## a-InGaZnO (In:Ga:Zn = 3:2:1), O atom (of a hydroxyl; neighbours Ga at 1.86 Å (which has 4 O), In at 2.21 Å (6 O); H at 1.027 Å; 1.03 Å from the defect) at interstitial H (charge -1; as a hydroxyl; nearest metals Ga at 2.3 Å, Zn at 2.6 Å, In at 2.7 Å, Ga at 2.7 Å and Ga at 3.0 Å)
r²SCAN results
remark: not checked against measurements; a learned potential made the glass; it may ionize in a larger cell; metals trap two of the electrons, and in HSE06 such forms are almost never as stable as charge +1; without the cell's charged background, about 0.2 eV higher per unit of positive charge; with the core hole its sign may differ
initial-state O 1s binding-energy shift (relative to its element's mean in the defect-free film): 0.45 eV
initial-state O 1s binding-energy shift (relative to the same atom without the defect): 0.47 eV

## non-crystalline In-Ga oxide of metal composition In:Ga = 1:5, O atom (bonded to 3 Ga; 2.93 Å from the defect) at an O vacancy holding one H (charge -1; as H on metal; the missing O was bonded to 3 Ga; nearest metals Ga at 2.0 Å, Ga at 2.2 Å, Ga at 2.2 Å, Ga at 3.4 Å and In at 3.5 Å)
r²SCAN results
remark: not checked against measurements; a learned potential made the glass; it may ionize in a larger cell; metals trap two of the electrons, and in HSE06 such forms are almost never as stable as charge +1; without the cell's charged background, about 0.2 eV higher per unit of positive charge; with the core hole its sign may differ
initial-state O 1s binding-energy shift (relative to its element's mean in the defect-free film): 0.02 eV
initial-state O 1s binding-energy shift (relative to the same atom without the defect): -0.13 eV

## a-InGaZnO (In:Ga:Zn = 3:1:1), O atom (bonded to 3 In and 1 Zn; 3.00 Å from the defect) at an O vacancy (charge +2; the missing O was bonded to 3 In and 1 Zn; nearest metals In at 2.2 Å, In at 2.4 Å, Zn at 2.7 Å, In at 2.7 Å and Zn at 2.9 Å)
r²SCAN results
remark: not checked against measurements; a learned potential made the glass; without the cell's charged background, about 0.2 eV higher per unit of positive charge; with the core hole its sign may differ
initial-state O 1s binding-energy shift (relative to its element's mean in the defect-free film): -0.03 eV
initial-state O 1s binding-energy shift (relative to the same atom without the defect): 0.11 eV

## amorphous Ga-Zn oxide (Ga:Zn = 1:2), O atom (bonded to 1 Ga and 3 Zn; 2.88 Å from the defect) at an O vacancy holding one H (charge -1; as H on metal; the missing O was bonded to 1 Ga and 3 Zn; nearest metals Ga at 1.8 Å, Zn at 2.1 Å, Zn at 2.2 Å, Zn at 2.8 Å and Zn at 3.2 Å)
r²SCAN results
remark: not checked against measurements; a learned potential made the glass; metals trap two of the electrons, and in HSE06 such forms are almost never as stable as charge +1; without the cell's charged background, about 0.2 eV higher per unit of positive charge; with the core hole its sign may differ
initial-state O 1s binding-energy shift (relative to its element's mean in the defect-free film): 0.81 eV
initial-state O 1s binding-energy shift (relative to the same atom without the defect): 0.06 eV

## non-crystalline Ga-Zn oxide of metal composition Ga:Zn = 1:1, O atom (bonded to 1 Ga and 3 Zn; 3.95 Å from the defect) at interstitial H (charge +1; as a hydroxyl; nearest metals Zn at 2.2 Å, Zn at 2.5 Å, Ga at 2.7 Å, Zn at 2.7 Å and Ga at 2.8 Å)
r²SCAN results
remark: not checked against measurements; a learned potential made the glass; includes a lasting rearrangement of the glass; without the cell's charged background, about 0.2 eV higher per unit of positive charge; with the core hole its sign may differ
initial-state O 1s binding-energy shift (relative to its element's mean in the defect-free film): 0.30 eV
initial-state O 1s binding-energy shift (relative to the same atom without the defect): 0.04 eV

## non-crystalline In-Ga oxide of metal composition In:Ga = 1:1, O atom (bonded to 1 In and 2 Ga; 2.51 Å from the defect) at interstitial H (charge +1; as a hydroxyl; nearest metals Ga at 2.5 Å, In at 2.6 Å, Ga at 2.6 Å, Ga at 2.7 Å and In at 2.8 Å)
r²SCAN results
remark: not checked against measurements; a learned potential made the glass; includes a lasting rearrangement of the glass; without the cell's charged background, about 0.2 eV higher per unit of positive charge; with the core hole its sign may differ
initial-state O 1s binding-energy shift (relative to its element's mean in the defect-free film): 0.05 eV
initial-state O 1s binding-energy shift (relative to the same atom without the defect): 0.04 eV

## non-crystalline In-Zn oxide of metal composition In:Zn = 1:2, O atom (bonded to 2 In and 2 Zn; 3.95 Å from the defect) at an O vacancy (charge +2; the missing O was bonded to 5 Zn; nearest metals Zn at 2.0 Å, Zn at 2.1 Å, Zn at 2.1 Å, Zn at 2.5 Å and Zn at 2.5 Å)
r²SCAN results
remark: not checked against measurements; a learned potential made the glass; includes a lasting rearrangement of the glass; without the cell's charged background, about 0.2 eV higher per unit of positive charge; with the core hole its sign may differ
initial-state O 1s binding-energy shift (relative to its element's mean in the defect-free film): 0.09 eV
initial-state O 1s binding-energy shift (relative to the same atom without the defect): -0.15 eV

## a-InGaZnO (In:Ga:Zn = 1:4:1), O atom (bonded to 2 Ga and 1 Zn; 3.31 Å from the defect) at an O vacancy holding two H (charge +2; as one H on metal and a hydroxyl; the missing O was bonded to 3 Ga; nearest metals Ga at 1.5 Å, Zn at 2.9 Å, Ga at 3.0 Å, Ga at 3.0 Å and Ga at 3.0 Å)
r²SCAN results
remark: not checked against measurements; a learned potential made the glass; includes a lasting rearrangement of the glass; without the cell's charged background, about 0.2 eV higher per unit of positive charge; with the core hole its sign may differ
initial-state O 1s binding-energy shift (relative to its element's mean in the defect-free film): -0.06 eV
initial-state O 1s binding-energy shift (relative to the same atom without the defect): 0.11 eV

## a-InGaZnO (In:Ga:Zn = 2:3:1), O atom (bonded to 3 Ga; 3.62 Å from the defect) at an O vacancy holding one H (charge +1; as H on metal; the missing O was bonded to 1 In, 2 Ga and 1 Zn; nearest metals Ga at 2.0 Å, Zn at 2.1 Å, In at 2.3 Å, Ga at 2.4 Å and Ga at 3.4 Å)
r²SCAN results
remark: not checked against measurements; a learned potential made the glass; includes a lasting rearrangement of the glass; without the cell's charged background, about 0.2 eV higher per unit of positive charge; with the core hole its sign may differ
initial-state O 1s binding-energy shift (relative to its element's mean in the defect-free film): 0.19 eV
initial-state O 1s binding-energy shift (relative to the same atom without the defect): 0.20 eV

## amorphous form of Ga2O3, O atom (bonded to 3 Ga; 3.04 Å from the defect) at interstitial H (charge -1; as H on metal; nearest metals Ga at 1.6 Å, Ga at 1.8 Å, Ga at 2.8 Å, Ga at 2.8 Å and Ga at 3.0 Å)
r²SCAN results
remark: not checked against measurements; a learned potential made the glass; usually not the lowest form at this charge; includes a lasting rearrangement of the glass; without the cell's charged background, about 0.2 eV higher per unit of positive charge; with the core hole its sign may differ
initial-state O 1s binding-energy shift (relative to its element's mean in the defect-free film): -0.13 eV
initial-state O 1s binding-energy shift (relative to the same atom without the defect): 0.06 eV

## amorphous In-Ga oxide (In:Ga = 1:2), O atom (bonded to 1 In and 2 Ga; 3.16 Å from the defect) at interstitial H (charge -1; as H on metal; nearest metals Ga at 1.7 Å, In at 1.9 Å, Ga at 3.0 Å, Ga at 3.3 Å and In at 3.3 Å)
r²SCAN results
remark: not checked against measurements; a learned potential made the glass; usually not the lowest form at this charge; without the cell's charged background, about 0.2 eV higher per unit of positive charge; with the core hole its sign may differ
initial-state O 1s binding-energy shift (relative to its element's mean in the defect-free film): -0.33 eV
initial-state O 1s binding-energy shift (relative to the same atom without the defect): -0.28 eV

## amorphous In-Zn oxide (In:Zn = 1:3), O atom (bonded to 1 In and 3 Zn; 3.37 Å from the defect) at an O vacancy (charge +2; the missing O was bonded to 4 Zn; nearest metals Zn at 2.2 Å, Zn at 2.4 Å, Zn at 2.5 Å, Zn at 2.8 Å and Zn at 3.5 Å)
r²SCAN results
remark: not checked against measurements; a learned potential made the glass; without the cell's charged background, about 0.2 eV higher per unit of positive charge; with the core hole its sign may differ
initial-state O 1s binding-energy shift (relative to its element's mean in the defect-free film): 0.18 eV
initial-state O 1s binding-energy shift (relative to the same atom without the defect): 0.31 eV

## non-crystalline Ga-Zn oxide of metal composition Ga:Zn = 1:5, O atom (neighbours Ga at 1.85 Å (which has 3 O), Zn at 2.00 Å (4 O), Zn at 2.02 Å (4 O), Zn at 2.30 Å (4 O); 2.56 Å from the defect) at an O vacancy holding one H (charge +1; as H on metal; the missing O was bonded to 1 Ga and 3 Zn; nearest metals Ga at 1.7 Å, Zn at 2.0 Å, Zn at 2.3 Å, Zn at 2.4 Å and Zn at 3.4 Å)
r²SCAN results
remark: not checked against measurements; a learned potential made the glass; without the cell's charged background, about 0.2 eV higher per unit of positive charge; with the core hole its sign may differ
initial-state O 1s binding-energy shift (relative to its element's mean in the defect-free film): 0.56 eV
initial-state O 1s binding-energy shift (relative to the same atom without the defect): 0.92 eV

## non-crystalline Ga-Zn oxide of metal composition Ga:Zn = 2:1, O atom (bonded to 2 Ga and 1 Zn; 3.62 Å from the defect) at an O vacancy (charge +2; the missing O was bonded to 2 Ga and 1 Zn; nearest metals Ga at 2.1 Å, Zn at 2.1 Å, Ga at 2.5 Å, Zn at 2.8 Å and Ga at 3.1 Å)
r²SCAN results
remark: not checked against measurements; a learned potential made the glass; includes a lasting rearrangement of the glass; without the cell's charged background, about 0.2 eV higher per unit of positive charge; with the core hole its sign may differ
initial-state O 1s binding-energy shift (relative to its element's mean in the defect-free film): 0.25 eV
initial-state O 1s binding-energy shift (relative to the same atom without the defect): -0.25 eV

## a-InGaZnO (In:Ga:Zn = 10:1:1), O atom (bonded to 2 In and 1 Ga; 2.75 Å from the defect) at an O vacancy (charge 0; the missing O was bonded to 2 In, 1 Ga and 1 Zn; nearest metals In at 1.4 Å, Ga at 1.7 Å, In at 2.5 Å, Zn at 2.6 Å and In at 3.5 Å)
r²SCAN results
remark: not checked against measurements; a learned potential made the glass; with the core hole its sign may differ
initial-state O 1s binding-energy shift (relative to its element's mean in the defect-free film): -0.35 eV
initial-state O 1s binding-energy shift (relative to the same atom without the defect): 0.01 eV

## a-InGaZnO (In:Ga:Zn = 4:1:1), O atom (neighbours Zn at 1.90 Å (which has 3 O), In at 2.11 Å (5 O), In at 2.14 Å (6 O), In at 2.46 Å (6 O); 2.28 Å from the defect) at an O vacancy (charge +2; the missing O was bonded to 2 In and 1 Zn; nearest metals In at 2.3 Å, Zn at 2.4 Å, In at 2.6 Å, Zn at 2.9 Å and In at 3.1 Å)
r²SCAN results
remark: not checked against measurements; a learned potential made the glass; without the cell's charged background, about 0.2 eV higher per unit of positive charge; with the core hole its sign may differ
initial-state O 1s binding-energy shift (relative to its element's mean in the defect-free film): 0.09 eV
initial-state O 1s binding-energy shift (relative to the same atom without the defect): 0.71 eV

## amorphous In-Ga-Zn oxide (In:Ga:Zn = 1:2:1), interstitial H (charge -1)
r²SCAN results
remark: not checked against measurements; a learned potential made the glass; without the cell's charged background, about 0.2 eV higher per unit of positive charge; with the core hole its sign may differ; most sites include a lasting rearrangement of the glass; most sites probably have a lower form
initial-state O 1s binding-energy shift (averaged over the O within 4 Å of the defect, relative to the same atoms without it, mean over 31 sites): -0.08 eV
initial-state O 1s binding-energy shift (averaged over the O within 4 Å of the defect, relative to the same atoms without it, lowest of 31 sites): -0.29 eV
initial-state O 1s binding-energy shift (averaged over the O within 4 Å of the defect, relative to the same atoms without it, highest of 31 sites): 0.21 eV

## non-crystalline In-Zn oxide of metal composition In:Zn = 5:1, O atom (bonded to 3 In; 3.74 Å from the defect) at interstitial H (charge +1; as a hydroxyl; nearest metals In at 2.5 Å, In at 2.6 Å, In at 2.7 Å, In at 2.8 Å and Zn at 2.9 Å)
r²SCAN results
remark: not checked against measurements; a learned potential made the glass; without the cell's charged background, about 0.2 eV higher per unit of positive charge; with the core hole its sign may differ
initial-state O 1s binding-energy shift (relative to its element's mean in the defect-free film): 0.01 eV
initial-state O 1s binding-energy shift (relative to the same atom without the defect): 0.24 eV

## non-crystalline In-Zn oxide of metal composition In:Zn = 2:1, O atom (bonded to 3 In; 2.47 Å from the defect) at an O vacancy holding one H (charge -1; as H on metal; the missing O was bonded to 4 In; nearest metals In at 1.7 Å, In at 2.4 Å, In at 2.5 Å, In at 2.5 Å and Zn at 2.8 Å)
r²SCAN results
remark: not checked against measurements; a learned potential made the glass; it may ionize in a larger cell; metals trap two of the electrons, and in HSE06 such forms are almost never as stable as charge +1; includes a lasting rearrangement of the glass; without the cell's charged background, about 0.2 eV higher per unit of positive charge; with the core hole its sign may differ
initial-state O 1s binding-energy shift (relative to its element's mean in the defect-free film): -0.63 eV
initial-state O 1s binding-energy shift (relative to the same atom without the defect): 0.20 eV

## a-InGaZnO (In:Ga:Zn = 2:1:1), O atom (bonded to 3 In and 1 Ga; 2.69 Å from the defect) at an O vacancy with one H 2.3 Å away (charge -1; as H on metal; the missing O was bonded to 1 In and 2 Ga; the metals nearest to the vacant site are Ga at 1.7 Å, In at 1.7 Å, Ga at 2.2 Å, Zn at 3.2 Å and In at 3.2 Å)
r²SCAN results
remark: not checked against measurements; a learned potential made the glass; it may ionize in a larger cell; metals trap two of the electrons, and in HSE06 such forms are almost never as stable as charge +1; without the cell's charged background, about 0.2 eV higher per unit of positive charge; with the core hole its sign may differ
initial-state O 1s binding-energy shift (relative to its element's mean in the defect-free film): 0.42 eV
initial-state O 1s binding-energy shift (relative to the same atom without the defect): 0.24 eV

## amorphous In-Ga oxide (In:Ga = 3:1), O atom (bonded to 2 In and 2 Ga; 3.68 Å from the defect) at an O vacancy holding two H (charge +2; as one H on metal and a hydroxyl; the missing O was bonded to 2 In and 2 Ga; nearest metals Ga at 1.8 Å, In at 2.4 Å, Ga at 2.4 Å, In at 2.4 Å and Ga at 3.4 Å)
r²SCAN results
remark: not checked against measurements; a learned potential made the glass; without the cell's charged background, about 0.2 eV higher per unit of positive charge; with the core hole its sign may differ
initial-state O 1s binding-energy shift (relative to its element's mean in the defect-free film): 0.62 eV
initial-state O 1s binding-energy shift (relative to the same atom without the defect): -0.32 eV

## a-InGaZnO (In:Ga:Zn = 1:1:2), O atom (bonded to 1 In and 2 Zn; 2.63 Å from the defect) at an O vacancy (charge +2; the missing O was bonded to 1 Ga and 3 Zn; nearest metals Zn at 2.1 Å, Zn at 2.3 Å, Ga at 2.9 Å, Zn at 2.9 Å and Zn at 3.4 Å)
r²SCAN results
remark: not checked against measurements; a learned potential made the glass; without the cell's charged background, about 0.2 eV higher per unit of positive charge; with the core hole its sign may differ
initial-state O 1s binding-energy shift (relative to its element's mean in the defect-free film): -0.82 eV
initial-state O 1s binding-energy shift (relative to the same atom without the defect): 0.09 eV

## amorphous InGaZnO4 generated with a cooling rate of 270 K/ps, O atom (bonded to 2 Ga and 2 Zn; 3.17 Å from the defect) at an O vacancy with one H 2.1 Å away (charge -1; as H on metal; the missing O was bonded to 1 Ga and 3 Zn; the metals nearest to the vacant site are Ga at 1.7 Å, Zn at 1.8 Å, Zn at 2.0 Å, Zn at 2.6 Å and Zn at 2.7 Å)
r²SCAN results
remark: not checked against measurements; a learned potential made the glass; it may ionize in a larger cell; metals trap two of the electrons, and in HSE06 such forms are almost never as stable as charge +1; includes a lasting rearrangement of the glass; without the cell's charged background, about 0.2 eV higher per unit of positive charge; with the core hole its sign may differ
initial-state O 1s binding-energy shift (relative to its element's mean in the defect-free film): 0.06 eV
initial-state O 1s binding-energy shift (relative to the same atom without the defect): 0.02 eV

## a-InGaZnO (In:Ga:Zn = 2:1:3), O atom (bonded to 2 In and 1 Zn; 3.83 Å from the defect) at an O vacancy holding one H (charge +1; as H on metal; the missing O was bonded to 3 In; nearest metals In at 2.1 Å, In at 2.2 Å, In at 2.6 Å, Ga at 2.7 Å and Ga at 3.2 Å)
r²SCAN results
remark: not checked against measurements; a learned potential made the glass; without the cell's charged background, about 0.2 eV higher per unit of positive charge; with the core hole its sign may differ
initial-state O 1s binding-energy shift (relative to its element's mean in the defect-free film): 0.37 eV
initial-state O 1s binding-energy shift (relative to the same atom without the defect): 0.12 eV

## non-crystalline Ga-Zn oxide of metal composition Ga:Zn = 5:1, O atom (bonded to 3 Ga; 3.11 Å from the defect) at interstitial H (charge -1; as a hydroxyl; nearest metals Ga at 2.3 Å, Ga at 2.5 Å, Ga at 2.6 Å, Zn at 2.7 Å and Ga at 2.9 Å)
r²SCAN results
remark: not checked against measurements; a learned potential made the glass; metals trap two of the electrons; without the cell's charged background, about 0.2 eV higher per unit of positive charge; with the core hole its sign may differ
initial-state O 1s binding-energy shift (relative to its element's mean in the defect-free film): 0.24 eV
initial-state O 1s binding-energy shift (relative to the same atom without the defect): 0.46 eV

## non-crystalline In-Zn oxide of metal composition In:Zn = 1:5, O atom (bonded to 4 Zn; 2.96 Å from the defect) at interstitial H (charge -1; as H on metal; nearest metals Zn at 1.7 Å, Zn at 1.7 Å, Zn at 1.7 Å, Zn at 3.3 Å and Zn at 3.4 Å)
r²SCAN results
remark: not checked against measurements; a learned potential made the glass; usually not the lowest form at this charge; without the cell's charged background, about 0.2 eV higher per unit of positive charge; with the core hole its sign may differ
initial-state O 1s binding-energy shift (relative to its element's mean in the defect-free film): 0.62 eV
initial-state O 1s binding-energy shift (relative to the same atom without the defect): 0.18 eV